First-principles data

| Compound | Space group | System | Method | Remark | Result |
|---|---|---|---|---|---|
| Sr3Ga3Ge2TaO14 | P321 | lead substitutional on gallium (Pb_{Ga}), 1 in 6 | r2SCAN+rVV10 | - | substitution energy E_sub 4.2 eV |
| strontium copper osmium oxide (Sr2CuOsO6) | I4/m | (100) face, 8.0 Å film | HSE06 hybrid DFT | - | E_vac − E_CBM 4.2 eV |
| Ca2AgZn3Sn4 | P-4m2 | - | v2-sregTM | - | mean density of states in a window of roughly ±0.4 eV centred on E_F 0.247 states/eV per atom |
| CaNi3CuB | P6/mmm | Ag substituting for Cu, 1 in 6 | r2SCAN meta-GGA | - | mean density of states in a window of roughly ±0.4 eV centred on E_F 0.359 states/eV per atom |
| Ir4Sb3AsS4 | R3 | - | r2SCAN meta-GGA | - | average volume per atom 18 A^3/atom |
| Ba-Pt-Au-Ga compound Ba2Pt3AuGa4 | P-4m2 | iridium substitutional on platinum (Ir_{Pt}) (4-fold site), 1 in 12 | N12 | doubtful: it includes the strain energy of another functional's geometry | substitution energy E_sub 0.9 eV |
| Ru2PtAl3 | - | (101) film, about 11 Å thick ({310} on the underlying cubic axes), with Cu for the outermost Al | DFT (PBEsol) | - | work function Φ 4.5 eV |
| Hf-Ni-Al compound HfNi4Al3 | R-3m | neutral nickel-on-hafnium antisite defect (Ni_{Hf}), 32-atom cell, from the pure elements | PET-OMat-S (machine-learned potential) | - | E_f 1.1 eV |
| ZrSnS4 | - | sheet | DFT-LDA | - | E_vac − E_CBM 5.6 eV |
| MgSc3Ni2 | P4/mmm | - | DFT (PBEsol) | - | heat of formation -0.4 eV/atom |
| anti-ReO3 tricopper nitride | - | molybdenum substitutional on copper (Mo_{Cu}), 1 in 24 | WC | doubtful: it includes the strain energy of another functional's geometry | substitution energy E_sub 2.0 eV |
| magnesium silver bismuth selenide (MgAg5Bi2Se8) | P1 | close pair | HSE06 hybrid DFT | - | mean density of states in a window of roughly ±0.4 eV centred on E_F 0.324 states/eV per atom |
| V-Zn-Pt compound VZn5Pt3 | Imm2 | - | vdW-DF2 | - | magnetic moment per atom 0.2 μB per atom |
| LaNiGeN | P4/nmm | neutral nickel-on-germanium antisite defect (Ni_{Ge}), 32-atom cell | DFT (PBEsol) | - | mean density of states in a window of roughly ±0.4 eV centred on E_F 0.503 states/eV per atom |
| tantalum niobium carbide (Ta2Nb2C3) | R-3m | (10-11) face, 10.7 Å film | HISS | doubtful: it includes the strain energy of another functional's geometry | surface energy per unit area 3.3 J m⁻² |
| Cu2SnTe3 | Imm2 | (010) surface, 19.3 Å film | HSE06 hybrid DFT | doubtful | theoretical band-gap energy 0.2 eV |
| Ni7Al | I4/mmm | (100) surface, 7.0 Å film | DFT (PBEsol) | - | magnetic moment per atom 0.4 μB per atom |
| niobium molybdenum silicide (NbMoSi) | Pnma | (001) face, 8.0 Å film | SCAN+rVV10 | doubtful: it includes the strain energy of another functional's geometry | surface energy per unit area 2.8 J m⁻² |
| Pt-Ni compound Pt2Ni | I4/mmm | (001) face, 5.5 Å film | HSE06 hybrid DFT | doubtful: the cells may be in different spin or electronic states, so their differences needn't come from the stated change | magnetic moment per atom 0.6 μB per atom |
| Co-Ni compound CoNi2 | Immm | - | DFT (PBEsol) | - | average volume per atom 10 A^3/atom |
| Sr-Mg-Pd compound SrMg4Pd2 | P42/mnm | neutral magnesium monovacancy (V_{Mg}), 28-atom cell | SG4 | - | mean density of states in a window of roughly ±0.4 eV centred on E_F 0.438 states/eV per atom |
| B20 CoSi | P213 | Be substituting for Si, 6.25% Be | r2SCAN meta-GGA | - | unit cell dimension a 4.377 Å; mean dopant–neighbour distance over the 13 closest atoms 2.502 Å; change in average atomic volume -0.386 % |
| full-Heusler Ba2AuSb | - | - | r2SCAN meta-GGA | - | shear modulus (VRH average) 18.25 GPa; VRH-averaged elastic modulus E 46.52 GPa; Poisson's ratio (Voigt–Reuss–Hill average) 0.275; speed of sound (longitudinal, polycrystalline) 2.903 km s⁻¹; transverse acoustic velocity v_T in polycrystalline form 1.617 km s⁻¹; θ_D from elastic constants 163.4 K |
| Hf4SiN3 | P63/mmc | sulfur substitutional on nitrogen (S_{N}) (site 1 of 2), 1 in 18 | r2SCAN meta-GGA | - | unit cell dimension a 3.235 Å; lattice constant c 23.76 Å; mean dopant–neighbour distance over the 6 closest atoms 2.505 Å; change in average atomic volume 2.125 % |
| Ta-Nb-Mo compound TaNb2Mo5 | I4/mmm | - | HSE06 hybrid DFT | - | mean density of states in a window of roughly ±0.4 eV centred on E_F 0.465 states/eV per atom |
| CaCuAs | P-6m2 | (11-20) surface, 4.1 Å film | DFT (PBEsol) | - | theoretical band-gap energy 0.2 eV |
| Ba2Pd4ZnAs3 | P-4m2 | - | r2SCAN meta-GGA | - | unit cell dimension a 4.519 Å; lattice constant c 10.24 Å |
| RaSr2Cd6As6 | P-31m | - | TASK | - | direction-averaged hole mass m_h (harmonic mean) 0.184 m_0 |
| ordered In0.5Al0.5P | I-42d | zinc substitutional on indium (Zn_{In}), 1 in 8 | DFT (PBEsol) | - | substitution energy E_sub 0.8 eV |
| Ni-Ga-Al compound Ni6GaAl5 | Cmmm | (010) face, 6.1 Å film | DFT-LDA | - | work function Φ 4.8 eV |
| Mn-Fe-Ni-Ga compound MnFeNi5Ga | Amm2 | - | DFT (PBEsol) | - | mean distance to the closest neighbouring atom 2.462 Å; unit cell dimension a 4.090 Å; b-axis length 4.988 Å; lattice constant c 8.620 Å; average distance from Fe to its 12 nearest neighbors 2.498 Å; average distance from Ni to its 12 nearest neighbors 2.494 Å |
| indium bismuth oxide (InBiO2) | - | (10-10) thin film, about 9 Å thick (on the ordered crystal's own axes), with As for the outermost Bi | DFT (PBEsol) | - | mean density of states in a window of roughly ±0.2 eV centred on E_F 0.255 states/eV per atom |